1. gas-phase reaction ScCp3 + H2O → ScCp2(OH) + CpH: transition-state theory on PBE0-D3(BJ) (remark: not checked against measurements; the reactants first form a complex; the barrier from the reactants' complex may be much higher) log10 of the rate per molecule in s⁻¹ under 100 Pa of the co-reactant (200 °C) 5.3, log10 of the rate per molecule in s⁻¹ under 100 Pa of the co-reactant (300 °C) 4.9, log10 of the rate per molecule in s⁻¹ under 100 Pa of the co-reactant (400 °C) 4.6
2. monoclinic HfO2 (P21/c), Fe incorporated on the Hf sublattice (Fe_Hf), charge -1, spin 5/2, about C1 symmetry, nucleus: Hf with 7 O at 2.02 to 2.26 Å, 3.81 Å from the atom with the most spin: r2SCAN on HSE06 geometries net spin on the atom (in its Voronoi cell) 0.010 electrons
3. zinc-blende GaAs (F-43m), Ag incorporated on the Ga sublattice (Ag_Ga), defect charge -2, carrier-phonon scattering not included: r2SCAN + T-matrix and Boltzmann transport (remark: this method missed its lab check on dopants that give free carriers; the defect's scattering is probably a little low) threshold defect concentration (lowering the lattice thermal conductivity at 300 K by 10%) 6.4e+18 cm⁻³, threshold defect concentration (lowering the lattice thermal conductivity at 300 K by 50%) 1.5e+20 cm⁻³
4. aqueous [Fe(C2H3N3)(H2O)5]³⁺, octahedral, sextet, ligand bound by 1 ring N, protonated at ring N; ligand, in any protonation state: 1,2,3-triazole: ωB97M-V/SMD//B3LYP-D4 with no outer waters Wiberg bond order from Fe to the ligand's ring N 0.30, lowest Wiberg bond order from Fe to water 0.25, highest Wiberg bond order from Fe to water 0.27
5. the gas-phase reaction TaCl4(NHMe) → TaCl4 + NHMe: ωB97M(2)//PBE0-D3(BJ) (remark: not checked against measurements) bond dissociation enthalpy at 298 K 338.7 kJ/mol
6. Ce:ZrO2 in the monoclinic P21/c structure at 6.25% cation substitution, the dopants filling consecutive adjacent cation planes normal to the polar phase's c axis, variable-cell relaxation to zero stress, Zr30Ce2O64 supercell: r²SCAN shortest edge of the pseudocubic cell 5.182 Å, middle edge of the pseudocubic cell 5.243 Å, longest edge of the pseudocubic cell 5.362 Å
7. p(2×2) asymmetric-dimer phase of clean Si0.5Ge0.5(100), surface Si atom (bonded to 3 Ge, and to S of the adsorbate; 0.5 Å below the adsorbate-free surface's top heavy atom) beside reacted H2S (split into SH (on Si) and H (on Ge)), surface concentration Γ = 0.82 nm⁻²: r2SCAN+rVV10 (remark: one random arrangement of the alloy; other products may be lower) shortest bond length Si-Ge 2.39 Å, longest bond length Si-Ge 2.46 Å, bond length Si-S (to the adsorbate) 2.15 Å
8. amorphous In-Ga-Zn-O (In:Ga:Zn = 1:1:4), Zn atom (bonded to 4 O; 3.91 Å from the defect) at an O vacancy holding one H (charge +1; as H on metal; the missing O was bonded to 4 Zn; nearest metals Zn at 1.9 Å, Zn at 2.1 Å, Zn at 2.4 Å, Zn at 2.8 Å and Zn at 2.9 Å): HSE06 on r2SCAN geometries (remark: such values missed their lab check; a learned potential made the glass) quadrupole coupling C_Q of ⁶⁷Zn -13.5 MHz
9. oxygen interstitial defect in amorphous In-Ga-Zn oxide of metal composition In:Ga:Zn = 1:3:2, average over sites: HSE06 (relaxed in HSE06) (remark: a learned potential made the glass; not checked against measurements, and a related check on crystals missed) transition level below conduction band (0/-1) 0.89 eV, transition level below conduction band (-1/-2) 1.70 eV, transition level above valence band (0/-2) 1.57 eV, transition level above valence band (0/-1) 2.00 eV, transition level above valence band (-1/-2) 1.19 eV
10. amorphous InGaZnO4 with 6.9 OH groups/nm², surface O atom (bonded to Zn and Ga, and to O of the adsorbate; 0.5 Å below the adsorbate-free surface's top heavy atom) beside adsorbed atomic O, surface concentration Γ = 0.86 nm⁻²: r2SCAN on r2SCAN+rVV10 geometries (remark: one small patch, and a learned potential made the glass; the surface is metastable, as it has a lower form; a bond of the surface opens) Bader charge of O (ground state) -0.71 e, Bader charge of O (with the core hole, counting its charge) -0.42 e
11. WSi2 (I4/mmm), free-standing 0.78 nm thick (001) film, 6 atomic layers, both faces Si-terminated and cut 1.29 Å above the next W layer, 300 K, current along [110]: r²SCAN (remark: not checked against measurements) ballistic conductance per width (Fermi level shifted by -0.2 eV) 7.34 G₀/nm, ballistic conductance per width (Fermi level shifted by -0.1 eV) 5.29 G₀/nm, ballistic conductance per width (Fermi level shifted by +0.1 eV) 5.15 G₀/nm, ballistic conductance per width (Fermi level shifted by +0.2 eV) 6.40 G₀/nm
12. MoO((CH3)3CN) adsorbed on the Mo (111) facet: RPBE//rev-vdW-DF2 (remark: the same calculation in rev-vdW-DF2 missed its lab check) formation energy (against Mo(s), CH4(g), NH3(g), H2O(g) and H2(g)) 1.61 eV
13. amorphous In-Ga-Zn-O (In:Ga:Zn = 3:1:2), In atom (bonded to 6 O at 2.06 to 2.31 Å), quenched, defect-free, sample ID 6: r2SCAN with semicore states (remark: such values missed their lab check, which had only other elements; a learned potential made the glass) quadrupole coupling C_Q of ¹¹⁵In -192 MHz
14. cleavage of hydrogen from surface-bound CH3CH(CH3)CH3, with CH3CH(CH2)CH3 and H both staying adsorbed, on θ-CuAl2(001) terminated by aluminum: rev-vdW-DF2 C-H distance in the transition state (breaking bond) 1.54 Å, magnitude of the transition state's imaginary frequency (rigid slab) 1345 cm-1, net Bader charge on the adsorbate in the transition state -0.91 e, zero-point correction to the forward barrier -0.16 eV
15. clean Cu(111) surface, RuO4 adsorbed on a full inhibitor layer of acetylacetone (enol) (bound by Hacac → C5H7O2* + ½ H2; 2.7 per nm²), less one molecule per cell,, 1.48 nm² supercell: r2SCAN+rVV10 (remark: the inhibitors move aside, over an unknown barrier) shortest distance from the molecule's O to the surface's Cu 1.97 Å, height of the precursor's Ru above the undisturbed layer's top heavy atom -1.1 Å, net Bader charge of the adsorbed molecule -2.13 e
16. Si(100)-(2×1), with one F on each dimer atom, etch step F2(g) → F (on a further Si) + F (on the site's neighbour Si and a further Si), with the surface's Si-Si parted (the first reaction of F2 near the C-Si back bond of (*Si)2CF2; once the site has reacted with 1 F2; C in place of the reacting Si atom), 1.18 nm² cell: r2SCAN+rVV10 (remark: this method missed its lab check on barriers; another bond may react more easily; no saddle was found) activation barrier (from the start of the path) 0.00 eV